Simulation summary

PBEsol gives pyrochlore lutetium pyrogermanate in Fd-3m an energy of formation of -2.7 eV per atom.
r2SCAN gives LaBiIn2O6 in R32 (remark: doubtful: it includes the strain energy of another functional's geometry) an energy of formation of -2.1 eV per atom.
PBEsol gives ordered Ti<sub>0.5</sub>Zr<sub>0.5</sub>Si in Pmc2<sub>1</sub> (remark: doubtful: it includes the strain energy of another functional's geometry) an energy of formation of -0.9 eV per atom.
SCAN gives a two-dimensional (2D) nanosheet of ordered WS<sub>0.5</sub>Se<sub>1.5</sub> (remark: doubtful: it includes the strain energy of another functional's geometry) an energy of formation of -0.6 eV per atom.
r2SCAN predicts that a two-dimensional (2D) nanosheet of ZrTe<sub>2</sub> (zirconium ditelluride) (remark: doubtful: it includes the strain energy of another functional's geometry) has an energy of formation of -1.0 eV per atom.
LDA gives GeBi<sub>2</sub>Sb<sub>2</sub>S<sub>7</sub> in P3m1 (remark: doubtful: it includes the strain energy of another functional's geometry) an energy of formation of -0.4 eV per atom.
PBE gives WRuO<sub>4</sub> in Cmmm an energy of formation of -1.5 eV per atom.
PW91 predicts that HfZr3Nb2N6 in P3m1 (remark: doubtful: it includes the strain energy of another functional's geometry) has an energy of formation of -1.5 eV per atom.
PET-OMAD-S (machine-learned potential) predicts that ordered Sc<sub>2</sub>Se<sub>1.5</sub>Te<sub>1.5</sub> in C2/m (remark: doubtful: it includes the strain energy of another functional's geometry) has an energy of formation of -1.4 eV per atom.
PBE predicts that GaBC in P-6m2 has an energy of formation of 0.2 eV per atom.
MACE-MPA-0 (machine-learned potential) predicts that GeSi5 in Imm2 has an energy of formation of 0.0 eV per atom.
PET-OMAD-S (machine-learned potential) predicts that NaBS<sub>2</sub> (sodium metathioborate) in R3m has an energy of formation of -0.3 eV per atom.